Relaxed structures from a DFT study of Ni substituting for Rh at the Σ3 (112)[1-10] symmetric tilt grain boundary in CsCl-type RhAl

They can include metastable forms and reference structures, such as a clean host or a free molecule. Learned potentials proposed many of the starting structures, and made any amorphous part.

A slab (Al96NiRh95), relaxed in r2SCAN with the first 24 atoms held:
192
Lattice="8.4246 5.159 0 -8.4246 5.159 0 0 0 41.01" pbc="T T F"
Rh -4.213 4.344 18.525
Rh 0 4.344 18.525
Rh 4.213 4.344 18.525
Rh 0 9.503 18.525
Al 0 1.785 18.557
Al -4.212 6.944 18.557
Al 0 6.944 18.557
Al 4.212 6.944 18.557
Rh -2.107 2.648 19.896
Rh 2.106 2.648 19.896
Al -6.319 5.22 19.896
Al -2.106 5.22 19.896
Al 2.106 5.22 19.896
Al 6.318 5.22 19.896
Rh -2.106 7.807 19.896
Rh 2.106 7.807 19.896
Al 0 1.784 21.236
Al -4.212 6.943 21.236
Al 0 6.943 21.236
Al 4.212 6.943 21.236
Rh -4.213 4.344 21.27
Rh 0 4.344 21.27
Rh 4.213 4.344 21.27
Rh 0 9.503 21.27
Al -4.217 3.421 6.513
Al -0.005 3.421 6.513
Al 4.207 3.421 6.513
Al -0.005 8.58 6.513
Rh -0.005 0.832 6.587
Rh -4.217 5.991 6.587
Rh -0.005 5.991 6.587
Rh 4.207 5.991 6.587
Al -2.112 1.673 7.526
Al 2.1 1.673 7.526
Al -2.112 6.832 7.526
Al 2.1 6.832 7.526
Rh -6.323 4.229 7.651
Rh -2.111 4.229 7.651
Rh 2.101 4.229 7.651
Rh 6.313 4.229 7.651
Rh -0.007 2.567 8.915
Al -4.219 5.152 8.858
Al -0.007 5.152 8.858
Al 4.206 5.152 8.858
Rh -4.219 7.726 8.915
Rh -0.007 7.726 8.915
Rh 4.205 7.726 8.915
Al -0.006 10.311 8.858
Al -2.113 3.439 10.038
Al 2.099 3.439 10.038
Al -2.113 8.598 10.038
Al 2.1 8.598 10.038
Rh -6.325 6.022 10.101
Rh -2.113 6.022 10.101
Rh 2.1 6.022 10.101
Rh 6.312 6.022 10.101
Al -0.006 1.721 11.295
Rh -4.218 4.3 11.304
Rh -0.006 4.3 11.304
Rh 4.206 4.3 11.304
Al -4.218 6.88 11.295
Al -0.006 6.88 11.295
Al 4.207 6.88 11.295
Rh -0.006 9.459 11.304
Rh -2.112 2.599 12.522
Rh 2.101 2.599 12.522
Al -6.323 5.171 12.501
Al -2.111 5.171 12.501
Al 2.101 5.171 12.501
Al 6.313 5.171 12.501
Rh -2.112 7.758 12.522
Rh 2.101 7.758 12.522
Rh -0.004 0.873 13.721
Al -4.216 3.46 13.721
Al -0.004 3.46 13.721
Al 4.208 3.46 13.721
Rh -4.216 6.032 13.721
Rh -0.004 6.032 13.721
Rh 4.208 6.032 13.721
Al -0.004 8.619 13.721
Al -2.109 1.742 14.948
Al 2.103 1.742 14.948
Rh -6.322 4.329 14.945
Rh -2.109 4.329 14.945
Rh 2.103 4.329 14.945
Rh 6.315 4.329 14.945
Al -2.109 6.901 14.948
Al 2.103 6.901 14.948
Rh -4.214 2.606 16.123
Rh -0.002 2.606 16.123
Rh 4.21 2.606 16.123
Rh -0.002 7.765 16.123
Al -0.002 0.033 16.169
Al -4.215 5.192 16.169
Al -0.002 5.192 16.169
Al 4.21 5.192 16.169
Al -2.107 3.476 17.414
Al 2.105 3.476 17.414
Rh -6.32 6.069 17.387
Rh -2.107 6.069 17.387
Rh 2.105 6.069 17.387
Rh 6.317 6.069 17.387
Al -2.107 8.635 17.413
Al 2.105 8.635 17.413
Al -2.107 3.475 22.377
Al 2.105 3.475 22.377
Rh -6.32 6.068 22.406
Rh -2.107 6.069 22.406
Rh 2.105 6.068 22.407
Rh 6.317 6.068 22.407
Al -2.107 8.634 22.377
Al 2.105 8.634 22.377
Al -0.002 0.032 23.625
Al -4.215 5.191 23.624
Al -0.002 5.191 23.625
Al 4.21 5.192 23.625
Rh -4.214 2.607 23.671
Rh -0.002 2.606 23.672
Rh 4.21 2.607 23.671
Rh -0.002 7.765 23.672
Al -2.109 1.741 24.841
Al 2.103 1.74 24.841
Al -2.109 6.9 24.841
Al 2.103 6.899 24.841
Rh -6.321 4.324 24.851
Rh -2.109 4.324 24.851
Rh 2.103 4.324 24.852
Rh 6.315 4.324 24.852
Rh -0.004 0.877 26.072
Al -4.216 3.461 26.074
Al -0.004 3.462 26.076
Al 4.208 3.463 26.075
Rh -4.216 6.036 26.07
Rh -0.004 6.036 26.072
Rh 4.208 6.037 26.071
Al -0.003 8.621 26.076
Rh -2.111 2.592 27.281
Rh 2.1 2.592 27.282
Al -6.324 5.172 27.28
Al -2.111 5.171 27.28
Al 2.101 5.173 27.282
Al 6.314 5.173 27.282
Rh -2.11 7.751 27.282
Rh 2.101 7.751 27.282
Al -0.006 1.728 28.512
Rh -4.218 4.313 28.487
Rh -0.008 4.315 28.492
Rh 4.206 4.317 28.488
Al -4.218 6.886 28.503
Al -0.006 6.887 28.513
Al 4.206 6.887 28.512
Rh -0.005 9.474 28.492
Al -2.114 3.435 29.716
Al 2.098 3.437 29.712
Rh -6.324 6.014 29.703
Rh -2.115 6.014 29.702
Rh 2.098 6.016 29.706
Rh 6.313 6.016 29.706
Al -2.112 8.596 29.712
Al 2.1 8.594 29.716
Rh -0.008 2.58 30.911
Rh -4.221 7.731 30.903
Rh -0.008 7.739 30.911
Rh 4.204 7.739 30.911
Al -4.22 5.159 30.968
Al -0.013 5.154 30.977
Al 4.205 5.158 30.971
Al -0.002 10.313 30.977
Al 2.112 1.702 32.143
Rh -6.303 4.293 32.098
Rh -2.138 4.293 32.099
Rh 2.096 4.277 32.094
Rh 6.312 4.277 32.094
Al -2.128 6.861 32.143
Al -2.106 1.707 32.153
Al 2.09 6.867 32.154
Ni -4.219 5.966 33.294
Rh 0.006 0.772 33.361
Al 4.205 3.384 33.43
Rh -0.02 5.931 33.361
Rh 4.205 5.945 33.356
Al -4.22 3.407 33.49
Al 0.014 3.37 33.509
Al -0.028 8.528 33.508
Rh 2.16 2.503 34.405
Rh -2.115 2.555 34.415
Rh -2.173 7.661 34.405
Rh 2.101 7.713 34.416
Al -6.284 5.132 34.481
Al -2.155 5.132 34.481
Al 2.1 5.137 34.487
Al 6.31 5.138 34.486

A slab (Al96NiRh95), relaxed in r2SCAN with the first 24 atoms held:
192
Lattice="8.4246 5.159 0 -8.4246 5.159 0 0 0 41.01" pbc="T T F"
Rh -4.213 4.344 18.525
Rh 0 4.344 18.525
Rh 4.213 4.344 18.525
Rh 0 9.503 18.525
Al 0 1.785 18.557
Al -4.212 6.944 18.557
Al 0 6.944 18.557
Al 4.212 6.944 18.557
Rh -2.107 2.648 19.896
Rh 2.106 2.648 19.896
Al -6.319 5.22 19.896
Al -2.106 5.22 19.896
Al 2.106 5.22 19.896
Al 6.318 5.22 19.896
Rh -2.106 7.807 19.896
Rh 2.106 7.807 19.896
Al 0 1.784 21.236
Al -4.212 6.943 21.236
Al 0 6.943 21.236
Al 4.212 6.943 21.236
Rh -4.213 4.344 21.27
Rh 0 4.344 21.27
Rh 4.213 4.344 21.27
Rh 0 9.503 21.27
Al -4.217 3.421 6.512
Al -0.005 3.421 6.512
Al 4.207 3.421 6.512
Al -0.005 8.58 6.512
Rh -0.005 0.831 6.587
Rh -4.217 5.99 6.587
Rh -0.005 5.99 6.587
Rh 4.207 5.99 6.587
Al -2.112 1.673 7.526
Al 2.1 1.673 7.526
Al -2.112 6.832 7.526
Al 2.1 6.832 7.526
Rh -6.323 4.229 7.651
Rh -2.111 4.229 7.651
Rh 2.101 4.229 7.651
Rh 6.313 4.229 7.651
Rh -0.007 2.567 8.915
Al -4.219 5.152 8.857
Al -0.007 5.152 8.857
Al 4.206 5.152 8.857
Rh -4.219 7.726 8.915
Rh -0.007 7.726 8.915
Rh 4.206 7.726 8.915
Al -0.006 10.311 8.857
Al -2.113 3.439 10.038
Al 2.1 3.439 10.038
Al -2.113 8.598 10.038
Al 2.1 8.598 10.038
Rh -6.325 6.022 10.101
Rh -2.113 6.022 10.101
Rh 2.1 6.022 10.101
Rh 6.312 6.022 10.101
Al -0.006 1.721 11.294
Rh -4.218 4.3 11.304
Rh -0.006 4.3 11.304
Rh 4.206 4.3 11.304
Al -4.218 6.88 11.294
Al -0.006 6.88 11.294
Al 4.207 6.88 11.294
Rh -0.006 9.459 11.304
Rh -2.111 2.599 12.522
Rh 2.101 2.599 12.522
Al -6.323 5.171 12.501
Al -2.111 5.171 12.501
Al 2.101 5.171 12.501
Al 6.313 5.171 12.501
Rh -2.111 7.758 12.522
Rh 2.101 7.758 12.522
Rh -0.004 0.873 13.721
Al -4.216 3.46 13.721
Al -0.004 3.46 13.721
Al 4.208 3.46 13.721
Rh -4.216 6.032 13.721
Rh -0.004 6.032 13.721
Rh 4.208 6.032 13.721
Al -0.004 8.619 13.721
Al -2.109 1.742 14.948
Al 2.103 1.742 14.948
Rh -6.321 4.328 14.945
Rh -2.109 4.328 14.945
Rh 2.103 4.328 14.945
Rh 6.315 4.328 14.945
Al -2.109 6.901 14.948
Al 2.103 6.901 14.948
Rh -4.214 2.606 16.123
Rh -0.002 2.606 16.123
Rh 4.21 2.606 16.123
Rh -0.002 7.765 16.123
Al -0.002 0.033 16.169
Al -4.215 5.191 16.169
Al -0.002 5.191 16.169
Al 4.21 5.191 16.169
Al -2.107 3.476 17.413
Al 2.105 3.476 17.413
Rh -6.32 6.069 17.387
Rh -2.107 6.069 17.387
Rh 2.105 6.069 17.387
Rh 6.317 6.069 17.387
Al -2.107 8.635 17.413
Al 2.105 8.635 17.413
Al -2.107 3.475 22.376
Al 2.105 3.475 22.377
Rh -6.32 6.068 22.407
Rh -2.107 6.069 22.406
Rh 2.105 6.068 22.407
Rh 6.317 6.068 22.407
Al -2.107 8.634 22.377
Al 2.105 8.634 22.377
Al -0.002 0.032 23.625
Al -4.215 5.191 23.625
Al -0.002 5.191 23.625
Al 4.21 5.191 23.625
Rh -4.214 2.606 23.672
Rh -0.002 2.606 23.672
Rh 4.21 2.606 23.672
Rh -0.002 7.765 23.672
Al -2.109 1.74 24.841
Al 2.103 1.74 24.841
Rh -2.109 4.325 24.849
Al -2.109 6.9 24.842
Al 2.103 6.899 24.841
Rh -6.322 4.324 24.852
Rh 2.103 4.324 24.852
Rh 6.315 4.324 24.851
Rh -0.005 0.876 26.073
Al -4.216 3.461 26.074
Al -0.004 3.461 26.074
Al 4.209 3.461 26.075
Rh -4.217 6.035 26.071
Rh -0.004 6.035 26.071
Rh 4.208 6.035 26.073
Al -0.005 8.62 26.075
Rh -2.111 2.591 27.281
Rh 2.102 2.592 27.282
Al -6.325 5.171 27.282
Al -2.112 5.172 27.28
Al 2.101 5.171 27.282
Al 6.313 5.17 27.281
Rh -2.111 7.75 27.283
Rh 2.099 7.751 27.282
Al -0.007 1.726 28.509
Rh -4.217 4.314 28.49
Rh -0.008 4.314 28.49
Rh 4.21 4.313 28.493
Al -4.218 6.886 28.51
Al -0.007 6.885 28.51
Al 4.206 6.884 28.509
Rh -0.011 9.472 28.493
Al -2.113 3.434 29.712
Al 2.099 3.434 29.711
Rh -6.325 6.013 29.703
Rh -2.114 6.019 29.704
Rh 2.099 6.013 29.703
Rh 6.311 5.998 29.72
Al -2.113 8.6 29.732
Al 2.099 8.592 29.712
Rh -0.011 2.571 30.904
Rh 4.221 2.591 30.911
Rh -0.026 7.75 30.911
Rh 4.207 7.729 30.905
Al 4.22 5.145 30.972
Al 8.401 5.144 30.972
Al -4.221 5.151 30.968
Al -0.008 5.151 30.968
Al -2.115 1.693 32.141
Al 2.095 1.705 32.146
Rh -6.333 4.278 32.087
Rh -2.115 4.279 32.088
Rh 2.103 4.278 32.087
Ni 6.31 4.274 32.094
Al -2.115 6.879 32.136
Al 2.1 6.864 32.146
Rh -0.027 0.766 33.334
Rh -4.218 5.947 33.345
Rh -0.01 5.947 33.345
Rh 4.224 5.924 33.336
Al -4.219 3.385 33.476
Al -0.008 3.385 33.476
Al 4.199 3.387 33.473
Al -0.002 8.546 33.474
Rh -2.114 2.529 34.406
Rh 2.093 2.54 34.414
Rh -2.114 7.722 34.379
Rh 2.104 7.699 34.414
Al -6.324 5.132 34.486
Al -2.114 5.137 34.48
Al 2.096 5.132 34.486
Al 6.312 5.117 34.468
